Relaxed structures from a DFT study of Zn on Nb's site at the 1/2⟨111⟩ screw dislocation in Nb (Im-3m)

They can include metastable forms and reference structures, such as a clean host or a free molecule. Learned potentials proposed many of the starting structures, and made any amorphous part.

The defect in the dipole's cell (Nb404Zn), relaxed in PBEsol with the first 222 atoms held:
405
Lattice="20.0833 -20.8592 1.4861 20.0833 20.8592 -1.4861 0 0 8.5031" pbc="T T T"
Nb 20.99 17.399 -1.175
Nb 11.526 10.426 -0.655
Nb 15.645 8.146 -0.403
Nb 15.648 12.7 -0.422
Nb 19.699 5.807 -0.261
Nb 19.711 10.424 -0.332
Nb 19.703 15.042 -0.294
Nb 15.62 3.591 -0.241
Nb 19.57 1.177 -0.067
Nb 6.013 5.881 -0.106
Nb 19.572 19.676 -0.13
Nb 15.473 -1.025 0.122
Nb 10.142 3.651 0.221
Nb 10.147 8.156 0.206
Nb 27.484 -3.616 0.392
Nb 4.822 -1.022 0.353
Nb 14.277 5.873 0.534
Nb 14.278 10.423 0.451
Nb 18.362 8.129 0.621
Nb 18.365 12.718 0.604
Nb 22.359 15.099 0.624
Nb 8.775 1.329 0.714
Nb 4.669 3.598 0.686
Nb 18.322 17.317 0.713
Nb 31.622 -5.887 0.841
Nb 18.316 3.533 0.764
Nb 22.243 1.089 0.862
Nb 14.212 1.311 0.86
Nb 18.139 -1.093 1.017
Nb 8.76 5.883 1.038
Nb 22.065 -3.538 1.114
Nb 35.714 -3.602 1.193
Nb 3.562 -3.392 1.203
Nb 7.447 -1.036 1.178
Nb 22.019 -8.134 1.258
Nb 26.105 -5.878 1.344
Nb 12.903 8.155 1.34
Nb 12.908 12.694 1.323
Nb 26.103 -10.428 1.428
Nb 3.401 1.272 1.47
Nb 12.898 3.611 1.486
Nb 17.011 10.423 1.508
Nb 17.003 5.857 1.586
Nb 21.047 12.747 1.558
Nb 17.01 14.989 1.551
Nb 30.235 -8.16 1.673
Nb 30.24 -3.655 1.658
Nb 10.145 -1.034 1.655
Nb 20.987 3.453 1.705
Nb 20.99 17.399 1.659
Nb 16.892 1.268 1.823
Nb 7.389 3.617 1.793
Nb 20.811 -1.182 1.946
Nb 20.809 -19.681 2.008
Nb 34.369 -5.885 1.985
Nb 20.682 -5.812 2.14
Nb 24.762 -3.595 2.12
Nb 12.847 -1.041 2.131
Nb 11.53 5.879 2.225
Nb 11.526 10.426 2.18
Nb 24.733 -12.705 2.3
Nb 24.736 -8.151 2.282
Nb 2.158 -1.094 2.29
Nb 6.077 1.315 2.434
Nb 15.645 8.146 2.431
Nb 15.648 12.7 2.413
Nb 28.855 -10.43 2.534
Nb 28.852 -5.884 2.488
Nb 19.711 10.424 2.502
Nb 19.703 15.042 2.541
Nb 11.511 1.324 2.578
Nb 15.62 3.591 2.593
Nb 19.699 5.807 2.573
Nb 6.013 5.881 2.729
Nb 19.572 19.676 2.705
Nb 19.57 1.177 2.767
Nb 32.993 -3.622 2.92
Nb 23.49 -1.273 2.89
Nb 19.394 -3.457 3.008
Nb 15.473 -1.025 2.956
Nb 10.147 8.156 3.04
Nb 23.378 -5.862 3.127
Nb 10.142 3.651 3.055
Nb 23.371 -14.994 3.162
Nb 23.37 -10.428 3.205
Nb 27.484 -3.616 3.227
Nb 4.822 -1.022 3.187
Nb 14.278 10.423 3.285
Nb 27.473 -12.699 3.39
Nb 27.478 -8.159 3.373
Nb 14.277 5.873 3.369
Nb 18.365 12.718 3.439
Nb 8.775 1.329 3.548
Nb 4.669 3.598 3.52
Nb 18.362 8.129 3.456
Nb 22.359 15.099 3.459
Nb 18.322 17.317 3.547
Nb 18.316 3.533 3.599
Nb 31.622 -5.887 3.676
Nb 22.243 1.089 3.696
Nb 14.212 1.311 3.694
Nb 22.065 -3.538 3.949
Nb 18.139 -1.093 3.851
Nb 8.76 5.883 3.872
Nb 22.059 -17.322 4
Nb 35.714 -3.602 4.027
Nb 3.562 -3.392 4.038
Nb 7.447 -1.036 4.012
Nb 22.019 -8.134 4.092
Nb 26.105 -5.878 4.179
Nb 12.903 8.155 4.175
Nb 12.908 12.694 4.157
Nb 26.103 -10.428 4.262
Nb 3.401 1.272 4.305
Nb 12.898 3.611 4.321
Nb 17.011 10.423 4.342
Nb 17.003 5.857 4.421
Nb 21.047 12.747 4.392
Nb 17.01 14.989 4.386
Nb 30.235 -8.16 4.508
Nb 30.24 -3.655 4.492
Nb 10.145 -1.034 4.489
Nb 20.987 3.453 4.539
Nb 20.99 17.399 4.494
Nb 7.389 3.617 4.627
Nb 16.892 1.268 4.657
Nb 20.809 -19.681 4.843
Nb 34.369 -5.885 4.819
Nb 20.811 -1.182 4.78
Nb 20.682 -5.812 4.975
Nb 24.762 -3.596 4.954
Nb 12.847 -1.041 4.966
Nb 11.526 10.426 5.014
Nb 24.733 -12.705 5.135
Nb 24.736 -8.151 5.116
Nb 2.158 -1.094 5.124
Nb 11.53 5.879 5.059
Nb 15.648 12.7 5.247
Nb 28.852 -5.884 5.322
Nb 6.077 1.315 5.268
Nb 15.645 8.146 5.265
Nb 19.711 10.424 5.336
Nb 28.855 -10.43 5.368
Nb 11.511 1.324 5.412
Nb 15.62 3.591 5.428
Nb 19.699 5.807 5.407
Nb 19.703 15.042 5.375
Nb 19.572 19.676 5.539
Nb 19.57 1.177 5.602
Nb 6.013 5.881 5.563
Nb 23.49 -1.273 5.725
Nb 32.993 -3.622 5.755
Nb 19.394 -3.457 5.843
Nb 15.473 -1.025 5.79
Nb 10.142 3.651 5.89
Nb 10.147 8.156 5.874
Nb 23.371 -14.994 5.996
Nb 23.37 -10.427 6.039
Nb 23.378 -5.862 5.961
Nb 4.822 -1.022 6.022
Nb 27.484 -3.616 6.061
Nb 14.278 10.423 6.12
Nb 27.473 -12.699 6.225
Nb 27.478 -8.159 6.207
Nb 14.277 5.873 6.203
Nb 18.362 8.129 6.29
Nb 18.365 12.718 6.273
Nb 22.359 15.099 6.293
Nb 8.775 1.329 6.382
Nb 18.316 3.533 6.433
Nb 4.669 3.598 6.355
Nb 18.322 17.317 6.382
Nb 31.622 -5.887 6.51
Nb 22.243 1.089 6.53
Nb 14.212 1.311 6.529
Nb 18.139 -1.093 6.686
Nb 8.76 5.883 6.706
Nb 22.059 -17.322 6.834
Nb 22.065 -3.538 6.783
Nb 7.447 -1.036 6.847
Nb 22.019 -8.134 6.926
Nb 35.714 -3.602 6.861
Nb 3.562 -3.392 6.872
Nb 26.105 -5.878 7.013
Nb 12.903 8.155 7.009
Nb 12.908 12.694 6.991
Nb 26.103 -10.428 7.097
Nb 3.401 1.272 7.139
Nb 12.898 3.611 7.155
Nb 17.011 10.423 7.177
Nb 21.047 12.747 7.226
Nb 17.01 14.989 7.22
Nb 30.235 -8.16 7.342
Nb 30.24 -3.655 7.327
Nb 10.145 -1.034 7.324
Nb 17.003 5.857 7.255
Nb 20.987 3.453 7.373
Nb 16.892 1.268 7.491
Nb 7.389 3.617 7.461
Nb 20.811 -1.182 7.614
Nb 20.809 -19.681 7.677
Nb 34.369 -5.885 7.653
Nb 20.682 -5.812 7.809
Nb 24.762 -3.595 7.789
Nb 12.847 -1.041 7.8
Nb 11.53 5.879 7.894
Nb 24.733 -12.705 7.969
Nb 24.736 -8.151 7.951
Nb 2.158 -1.094 7.958
Nb 6.077 1.315 8.103
Nb 28.855 -10.43 8.202
Nb 28.852 -5.884 8.157
Nb 11.511 1.324 8.247
Nb 32.993 -3.622 8.589
Nb 23.49 -1.273 8.559
Nb 19.394 -3.457 8.677
Nb 23.371 -14.994 8.831
Nb 23.378 -5.862 8.795
Nb 23.37 -10.427 8.874
Nb 27.478 -8.159 9.042
Nb 27.473 -12.699 9.059
Nb 22.059 -17.322 9.669
Nb 27.617 10.42 -0.602
Nb 23.681 8.081 -0.379
Nb 23.69 12.775 -0.398
Nb 34.166 3.394 -0.151
Nb 30.242 1.042 0.222
Nb 30.226 5.757 0.2
Nb 36.978 -1.274 0.409
Nb 26.313 8.073 0.421
Nb 26.314 12.78 0.422
Nb 11.458 -8.111 0.643
Nb 11.462 -3.392 0.558
Nb 26.296 3.371 0.578
Nb 22.371 10.429 0.583
Nb 32.933 1.048 0.703
Nb 36.817 3.391 0.681
Nb 22.355 5.75 0.651
Nb 7.541 -5.732 0.913
Nb 32.838 5.762 0.946
Nb 26.171 -1.313 1.018
Nb 18.021 -5.759 1.225
Nb 31.606 -1.326 1.167
Nb 28.916 8.08 1.22
Nb 18.028 -15.107 1.26
Nb 22.019 -12.723 1.278
Nb 18.014 -10.426 1.299
Nb 14.086 -3.376 1.293
Nb 28.917 3.38 1.325
Nb 14.059 -8.103 1.434
Nb 25 10.428 1.43
Nb 14.113 -12.786 1.469
Nb 35.554 1.026 1.527
Nb 24.992 5.722 1.494
Nb 24.995 15.131 1.474
Nb 21.046 8.103 1.572
Nb 10.143 -10.46 1.675
Nb 10.15 -5.75 1.67
Nb 24.912 1.021 1.755
Nb 31.548 3.417 1.935
Nb 6.209 -3.372 2.031
Nb 31.541 8.079 1.98
Nb 16.734 -3.395 2.119
Nb 28.874 -1.324 2.131
Nb 20.681 -15.049 2.175
Nb 20.673 -10.428 2.214
Nb 27.627 10.419 2.227
Nb 16.721 -12.776 2.291
Nb 16.689 -8.089 2.263
Nb 34.302 -1.314 2.279
Nb 27.627 5.732 2.278
Nb 12.76 -5.741 2.419
Nb 38.22 1.09 2.424
Nb 23.688 8.081 2.447
Nb 23.693 12.775 2.437
Nb 12.756 -10.47 2.456
Nb 27.541 1.04 2.578
Nb 23.647 3.384 2.59
Nb 8.837 -8.082 2.71
Nb 34.172 3.376 2.689
Nb 8.833 -3.387 2.768
Nb 30.239 5.759 3.049
Nb 19.391 -17.404 3.059
Nb 19.336 -8.107 3.145
Nb 30.244 1.046 3.056
Nb 15.382 -15.122 3.242
Nb 19.333 -12.752 3.162
Nb 15.384 -5.734 3.211
Nb 36.978 -1.275 3.242
Nb 15.371 -10.443 3.279
Nb 26.295 8.072 3.269
Nb 26.317 12.774 3.26
Nb 11.461 -3.392 3.393
Nb 26.301 3.376 3.415
Nb 22.37 10.427 3.415
Nb 11.451 -8.12 3.466
Nb 32.93 1.049 3.536
Nb 36.814 3.396 3.513
Nb 22.354 5.752 3.483
Nb 7.54 -5.732 3.752
Nb 32.841 5.747 3.789
Nb 26.172 -1.314 3.851
Nb 31.607 -1.324 4.002
Nb 18.026 -15.108 4.1
Nb 22.019 -12.723 4.111
Nb 18.013 -10.425 4.138
Nb 18.021 -5.758 4.06
Nb 14.086 -3.376 4.126
Nb 28.925 3.39 4.148
Nb 28.935 8.081 4.057
Nb 14.06 -12.787 4.298
Nb 14.069 -8.082 4.277
Nb 24.987 5.716 4.325
Nb 24.997 10.432 4.262
Nb 24.995 15.131 4.308
Nb 35.556 1.023 4.361
Nb 21.041 8.103 4.406
Nb 10.155 -10.457 4.522
Nb 10.152 -5.752 4.504
Nb 24.913 1.022 4.589
Nb 31.555 3.416 4.79
Nb 6.209 -3.37 4.865
Nb 31.539 8.08 4.86
Nb 20.681 -15.048 5.011
Nb 16.735 -3.392 4.953
Nb 28.874 -1.322 4.964
Nb 16.704 -12.776 5.115
Nb 20.673 -10.428 5.05
Nb 16.686 -8.093 5.094
Nb 34.301 -1.316 5.113
Nb 27.627 5.736 5.122
Nb 27.627 10.414 5.072
Nb 12.76 -10.457 5.297
Nb 12.757 -5.74 5.254
Nb 38.221 1.089 5.259
Nb 23.69 8.08 5.283
Nb 23.691 12.772 5.27
Nb 27.542 1.045 5.412
Nb 23.646 3.387 5.423
Nb 8.845 -8.091 5.535
Nb 34.181 3.367 5.513
Nb 8.834 -3.388 5.604
Nb 19.389 -17.406 5.891
Nb 30.239 1.045 5.89
Nb 30.241 5.776 5.893
Nb 19.334 -12.752 5.998
Nb 19.334 -8.105 5.978
Nb 15.385 -5.731 6.045
Nb 15.382 -15.126 6.09
Nb 15.37 -10.44 6.125
Nb 36.977 -1.274 6.076
Nb 26.282 8.071 6.094
Nb 26.315 12.779 6.091
Nb 11.462 -3.392 6.226
Nb 26.298 3.371 6.248
Nb 11.463 -8.12 6.323
Nb 36.818 3.39 6.35
Nb 22.355 5.752 6.319
Nb 22.369 10.427 6.251
Nb 32.931 1.042 6.369
Nb 7.541 -5.734 6.586
Nb 32.855 5.742 6.636
Nb 26.172 -1.313 6.685
Nb 31.605 -1.325 6.835
Nb 18.024 -15.104 6.931
Nb 22.015 -12.723 6.944
Nb 18.021 -5.758 6.895
Nb 28.887 8.084 6.888
Nb 18.01 -10.429 6.97
Nb 14.086 -3.375 6.962
Nb 28.932 3.409 6.987
Nb 14.072 -12.786 7.139
Nb 14.077 -8.073 7.1
Nb 24.998 10.431 7.1
Nb 24.995 15.131 7.143
Nb 35.555 1.022 7.199
Nb 24.987 5.717 7.165
Nb 21.042 8.103 7.238
Nb 10.149 -5.753 7.34
Nb 10.159 -10.471 7.363
Nb 24.912 1.022 7.424
Nb 31.552 3.403 7.613
Nb 6.21 -3.373 7.699
Zn 31.55 8.071 7.669
Nb 20.68 -15.049 7.844
Nb 16.735 -3.393 7.786
Nb 28.873 -1.324 7.799
Nb 20.672 -10.427 7.883
Nb 16.689 -8.088 7.932
Nb 34.301 -1.316 7.949
Nb 16.685 -12.776 7.963
Nb 27.62 5.73 7.952
Nb 12.772 -10.454 8.145
Nb 12.759 -5.738 8.089
Nb 38.221 1.089 8.093
Nb 27.542 1.042 8.243
Nb 23.645 3.385 8.259
Nb 8.854 -8.112 8.378
Nb 8.834 -3.388 8.437
Nb 19.392 -17.406 8.726
Nb 19.342 -12.752 8.823
Nb 19.337 -8.105 8.812
Nb 15.392 -15.128 8.919
Nb 15.384 -5.731 8.884
Nb 15.38 -10.438 8.953

The defect in the dipole's cell (Nb404Zn), relaxed in PBEsol with the first 222 atoms held:
405
Lattice="20.0833 -20.8592 1.4861 20.0833 20.8592 -1.4861 0 0 8.5031" pbc="T T T"
Nb 20.99 17.399 -1.175
Nb 27.617 10.427 -0.593
Nb 15.645 8.146 -0.403
Nb 23.69 12.772 -0.394
Nb 19.699 5.807 -0.261
Nb 19.711 10.424 -0.332
Nb 19.703 15.042 -0.294
Nb 15.62 3.591 -0.241
Nb 6.013 5.881 -0.106
Nb 15.473 -1.025 0.122
Nb 10.142 3.651 0.221
Nb 10.147 8.156 0.206
Nb 4.822 -1.022 0.353
Nb 26.31 12.783 0.428
Nb 14.277 5.873 0.534
Nb 11.457 -8.085 0.644
Nb 11.462 -3.385 0.558
Nb 18.362 8.129 0.621
Nb 22.372 10.425 0.586
Nb 18.365 12.718 0.604
Nb 22.359 15.099 0.624
Nb 8.775 1.329 0.714
Nb 4.669 3.598 0.686
Nb 18.316 3.533 0.764
Nb 7.535 -5.726 0.917
Nb 14.212 1.311 0.86
Nb 8.76 5.883 1.038
Nb 18.024 -5.757 1.225
Nb 3.562 -3.392 1.203
Nb 7.447 -1.036 1.178
Nb 18.022 -15.104 1.255
Nb 22.016 -12.722 1.275
Nb 18.009 -10.43 1.293
Nb 14.088 -3.372 1.294
Nb 12.903 8.155 1.34
Nb 14.072 -8.076 1.438
Nb 25.001 10.426 1.438
Nb 3.401 1.272 1.47
Nb 12.898 3.611 1.486
Nb 17.011 10.423 1.508
Nb 24.991 15.132 1.475
Nb 17.003 5.857 1.586
Nb 21.045 8.102 1.573
Nb 21.047 12.747 1.558
Nb 10.149 -10.432 1.682
Nb 10.148 -5.739 1.67
Nb 10.145 -1.034 1.655
Nb 20.99 17.399 1.659
Nb 16.892 1.268 1.823
Nb 7.389 3.617 1.793
Nb 20.809 -19.681 2.008
Nb 6.207 -3.37 2.03
Nb 16.736 -3.391 2.119
Nb 12.847 -1.041 2.131
Nb 20.678 -15.047 2.173
Nb 20.67 -10.429 2.211
Nb 11.53 5.879 2.225
Nb 27.617 10.427 2.242
Nb 16.691 -12.777 2.273
Nb 24.733 -12.705 2.3
Nb 16.692 -8.084 2.259
Nb 2.158 -1.094 2.29
Nb 12.761 -5.727 2.421
Nb 6.077 1.315 2.434
Nb 15.645 8.146 2.431
Nb 23.69 12.772 2.44
Nb 12.764 -10.432 2.472
Nb 19.711 10.424 2.502
Nb 19.703 15.042 2.541
Nb 11.511 1.324 2.578
Nb 15.62 3.591 2.593
Nb 19.699 5.807 2.573
Nb 8.84 -8.084 2.707
Nb 6.013 5.881 2.729
Nb 8.831 -3.384 2.768
Nb 15.473 -1.025 2.956
Nb 10.147 8.156 3.04
Nb 19.392 -17.403 3.054
Nb 19.336 -8.107 3.14
Nb 10.142 3.651 3.055
Nb 23.371 -14.994 3.162
Nb 19.334 -12.752 3.156
Nb 15.388 -5.726 3.211
Nb 4.822 -1.022 3.187
Nb 15.38 -10.431 3.275
Nb 26.31 12.783 3.262
Nb 27.473 -12.699 3.39
Nb 11.462 -3.385 3.392
Nb 14.277 5.873 3.369
Nb 22.372 10.425 3.42
Nb 18.365 12.718 3.439
Nb 11.457 -8.085 3.478
Nb 8.775 1.329 3.548
Nb 4.669 3.598 3.52
Nb 18.362 8.129 3.456
Nb 22.359 15.099 3.459
Nb 18.316 3.533 3.599
Nb 14.212 1.311 3.694
Nb 7.535 -5.726 3.752
Nb 8.76 5.883 3.872
Nb 22.059 -17.322 4
Nb 3.562 -3.392 4.038
Nb 7.447 -1.036 4.012
Nb 18.022 -15.104 4.089
Nb 22.016 -12.722 4.109
Nb 18.009 -10.43 4.128
Nb 18.024 -5.757 4.059
Nb 14.088 -3.372 4.128
Nb 12.903 8.155 4.175
Nb 14.072 -8.076 4.272
Nb 3.401 1.272 4.305
Nb 12.898 3.611 4.321
Nb 17.011 10.423 4.342
Nb 25.001 10.426 4.272
Nb 24.991 15.132 4.309
Nb 17.003 5.857 4.421
Nb 21.044 8.102 4.407
Nb 21.047 12.747 4.392
Nb 10.149 -10.432 4.517
Nb 10.148 -5.739 4.504
Nb 10.145 -1.034 4.489
Nb 20.99 17.399 4.494
Nb 7.389 3.617 4.627
Nb 16.892 1.268 4.657
Nb 20.809 -19.681 4.843
Nb 6.207 -3.37 4.864
Nb 20.678 -15.047 5.007
Nb 20.67 -10.429 5.046
Nb 16.736 -3.391 4.953
Nb 12.847 -1.041 4.966
Nb 16.691 -12.777 5.107
Nb 24.733 -12.705 5.135
Nb 16.692 -8.084 5.093
Nb 2.158 -1.094 5.124
Nb 11.53 5.879 5.059
Nb 27.617 10.427 5.076
Nb 12.764 -10.432 5.306
Nb 12.761 -5.727 5.255
Nb 6.077 1.315 5.268
Nb 15.645 8.146 5.265
Nb 19.711 10.424 5.336
Nb 23.69 12.772 5.275
Nb 11.511 1.324 5.412
Nb 15.62 3.591 5.428
Nb 19.699 5.807 5.407
Nb 19.703 15.042 5.375
Nb 8.84 -8.084 5.541
Nb 8.831 -3.384 5.602
Nb 6.013 5.881 5.563
Nb 15.473 -1.025 5.79
Nb 19.392 -17.404 5.888
Nb 10.142 3.651 5.89
Nb 10.147 8.156 5.874
Nb 23.371 -14.994 5.996
Nb 19.334 -12.752 5.99
Nb 19.336 -8.107 5.975
Nb 15.388 -5.726 6.045
Nb 4.822 -1.022 6.022
Nb 15.38 -10.431 6.11
Nb 26.31 12.783 6.096
Nb 27.473 -12.699 6.225
Nb 11.462 -3.385 6.226
Nb 14.277 5.873 6.203
Nb 11.457 -8.085 6.313
Nb 18.362 8.129 6.29
Nb 22.372 10.425 6.254
Nb 18.365 12.718 6.273
Nb 22.359 15.099 6.293
Nb 8.775 1.329 6.382
Nb 18.316 3.533 6.433
Nb 4.669 3.598 6.355
Nb 14.212 1.311 6.529
Nb 7.535 -5.726 6.586
Nb 8.76 5.883 6.706
Nb 22.059 -17.322 6.834
Nb 7.447 -1.036 6.847
Nb 18.022 -15.104 6.923
Nb 22.016 -12.722 6.943
Nb 18.024 -5.757 6.894
Nb 3.562 -3.392 6.872
Nb 18.009 -10.43 6.962
Nb 14.088 -3.372 6.962
Nb 12.903 8.155 7.009
Nb 14.072 -8.075 7.106
Nb 3.401 1.272 7.139
Nb 25.001 10.426 7.107
Nb 24.991 15.132 7.143
Nb 12.898 3.611 7.155
Nb 21.045 8.102 7.242
Nb 17.011 10.423 7.177
Nb 21.047 12.747 7.226
Nb 10.148 -5.739 7.339
Nb 10.145 -1.034 7.324
Nb 17.003 5.857 7.255
Nb 10.149 -10.432 7.351
Nb 16.892 1.268 7.491
Nb 7.389 3.617 7.461
Nb 20.809 -19.681 7.677
Nb 6.207 -3.37 7.699
Nb 20.678 -15.047 7.841
Nb 16.736 -3.391 7.787
Nb 12.847 -1.041 7.8
Nb 16.691 -12.777 7.942
Nb 20.67 -10.429 7.88
Nb 16.692 -8.084 7.927
Nb 11.53 5.879 7.894
Nb 24.733 -12.705 7.969
Nb 2.158 -1.094 7.958
Nb 12.764 -10.432 8.14
Nb 12.761 -5.727 8.089
Nb 6.077 1.315 8.103
Nb 11.511 1.324 8.247
Nb 8.84 -8.084 8.375
Nb 8.831 -3.384 8.437
Nb 19.392 -17.403 8.723
Nb 23.371 -14.994 8.831
Nb 19.334 -12.752 8.824
Nb 19.336 -8.107 8.809
Nb 15.38 -10.431 8.944
Nb 15.388 -5.726 8.88
Nb 27.473 -12.699 9.059
Nb 22.059 -17.322 9.669
Nb 11.527 10.421 -0.647
Nb 23.688 8.083 -0.383
Nb 15.652 12.702 -0.417
Nb 34.161 3.35 -0.158
Nb 19.575 1.173 -0.073
Nb 19.568 19.678 -0.125
Nb 30.181 0.973 0.21
Nb 30.236 5.719 0.201
Nb 27.522 -3.636 0.439
Nb 36.97 -1.271 0.415
Nb 26.311 8.073 0.436
Nb 14.28 10.424 0.454
Nb 26.283 3.391 0.565
Nb 22.356 5.755 0.646
Nb 32.886 1.029 0.705
Nb 36.813 3.381 0.676
Nb 18.318 17.322 0.716
Nb 22.257 1.082 0.844
Nb 31.632 -5.902 0.859
Nb 26.23 -1.309 0.985
Nb 18.145 -1.095 1.013
Nb 32.844 5.711 0.951
Nb 22.084 -3.536 1.111
Nb 35.702 -3.591 1.2
Nb 31.584 -1.344 1.189
Nb 28.927 8.076 1.231
Nb 22.021 -8.131 1.262
Nb 28.915 3.352 1.286
Nb 12.914 12.688 1.341
Nb 14.071 -12.792 1.448
Nb 26.102 -10.427 1.434
Nb 26.107 -5.889 1.375
Nb 35.545 1.014 1.529
Nb 24.992 5.726 1.491
Nb 17.007 14.996 1.556
Nb 30.237 -8.172 1.693
Nb 24.926 1.02 1.722
Nb 20.99 3.45 1.697
Nb 30.28 -3.718 1.75
Nb 20.829 -1.188 1.933
Nb 31.544 3.374 1.937
Nb 34.371 -5.885 1.996
Nb 31.542 8.073 2.002
Nb 20.689 -5.81 2.142
Nb 24.801 -3.589 2.111
Nb 28.888 -1.355 2.076
Nb 11.529 10.419 2.187
Nb 24.739 -8.143 2.294
Nb 34.293 -1.316 2.298
Nb 27.623 5.725 2.277
Nb 38.218 1.09 2.428
Nb 23.688 8.084 2.449
Nb 15.654 12.699 2.417
Nb 28.854 -10.434 2.542
Nb 28.857 -5.899 2.529
Nb 27.545 1.032 2.512
Nb 23.639 3.393 2.576
Nb 34.166 3.355 2.677
Nb 19.569 19.677 2.709
Nb 19.575 1.173 2.759
Nb 32.991 -3.626 2.945
Nb 23.508 -1.275 2.875
Nb 19.401 -3.457 3.003
Nb 30.235 5.723 3.033
Nb 23.386 -5.848 3.136
Nb 30.211 1.008 3.05
Nb 15.387 -15.143 3.235
Nb 23.371 -10.424 3.21
Nb 36.974 -1.272 3.25
Nb 27.513 -3.603 3.259
Nb 26.311 8.077 3.271
Nb 14.282 10.42 3.29
Nb 27.482 -8.155 3.394
Nb 26.282 3.384 3.384
Nb 32.915 1.022 3.534
Nb 36.818 3.384 3.51
Nb 22.352 5.758 3.481
Nb 18.316 17.32 3.553
Nb 31.632 -5.904 3.712
Nb 22.25 1.087 3.677
Nb 26.197 -1.3 3.826
Nb 18.143 -1.095 3.846
Nb 32.847 5.715 3.79
Nb 22.082 -3.538 3.943
Nb 35.702 -3.596 4.038
Nb 31.575 -1.341 4.011
Nb 22.022 -8.129 4.098
Nb 28.914 3.385 4.13
Nb 28.928 8.075 4.063
Nb 26.112 -5.866 4.199
Nb 12.911 12.694 4.169
Nb 14.072 -12.791 4.282
Nb 26.102 -10.423 4.272
Nb 24.99 5.731 4.32
Nb 35.546 1.014 4.366
Nb 17.008 14.994 4.389
Nb 30.237 -8.167 4.527
Nb 20.984 3.452 4.531
Nb 30.24 -3.644 4.563
Nb 24.899 1.033 4.554
Nb 34.373 -5.883 4.833
Nb 20.821 -1.186 4.769
Nb 31.547 3.371 4.762
Nb 31.544 8.075 4.838
Nb 20.688 -5.807 4.974
Nb 24.792 -3.569 4.968
Nb 28.857 -1.294 5.019
Nb 11.529 10.422 5.022
Nb 24.742 -8.135 5.131
Nb 34.292 -1.32 5.123
Nb 27.62 5.726 5.115
Nb 27.504 1.106 5.323
Nb 38.217 1.088 5.263
Nb 23.69 8.08 5.286
Nb 15.65 12.702 5.251
Nb 28.855 -10.428 5.377
Nb 28.86 -5.869 5.36
Nb 23.636 3.395 5.41
Nb 34.166 3.355 5.514
Nb 19.568 19.677 5.544
Nb 19.572 1.174 5.597
Nb 23.488 -1.264 5.699
Nb 32.965 -3.609 5.791
Nb 19.399 -3.457 5.839
Nb 30.218 1.022 5.871
Nb 30.238 5.722 5.871
Nb 23.372 -10.422 6.043
Nb 23.389 -5.848 5.968
Nb 15.389 -15.143 6.07
Nb 27.524 -3.572 6.099
Nb 36.968 -1.273 6.089
Nb 26.313 8.074 6.106
Nb 14.282 10.421 6.122
Nb 27.48 -8.145 6.229
Nb 26.284 3.385 6.237
Nb 36.812 3.382 6.345
Nb 22.353 5.754 6.315
Nb 32.907 0.995 6.364
Nb 18.317 17.321 6.387
Nb 31.639 -5.907 6.53
Nb 22.247 1.085 6.518
Nb 26.182 -1.276 6.65
Nb 32.846 5.712 6.624
Nb 18.143 -1.095 6.681
Nb 22.078 -3.535 6.779
Nb 22.021 -8.129 6.931
Nb 35.699 -3.591 6.869
Nb 31.524 -1.348 6.852
Nb 28.93 8.077 6.899
Nb 26.122 -5.843 7.039
Nb 28.916 3.368 6.974
Nb 12.912 12.691 7.01
Nb 14.072 -12.793 7.117
Nb 26.102 -10.423 7.103
Nb 35.539 1.014 7.202
Nb 24.992 5.726 7.154
Nb 17.009 14.996 7.224
Nb 30.236 -8.164 7.362
Nb 30.243 -3.656 7.41
Nb 24.922 1.038 7.398
Nb 20.986 3.45 7.367
Nb 20.822 -1.188 7.61
Nb 31.536 3.347 7.607
Nb 34.374 -5.881 7.663
Nb 31.543 8.075 7.67
Nb 20.688 -5.809 7.809
Nb 24.788 -3.583 7.792
Zn 28.803 -1.367 7.798
Nb 24.738 -8.142 7.956
Nb 34.266 -1.315 7.957
Nb 27.625 5.728 7.95
Nb 38.216 1.088 8.096
Nb 28.854 -10.432 8.21
Nb 28.872 -5.881 8.188
Nb 27.545 1.034 8.164
Nb 23.643 3.388 8.245
Nb 23.531 -1.276 8.537
Nb 32.978 -3.617 8.606
Nb 19.4 -3.459 8.673
Nb 23.386 -5.854 8.802
Nb 15.386 -15.145 8.904
Nb 23.371 -10.424 8.878
Nb 27.479 -8.157 9.057
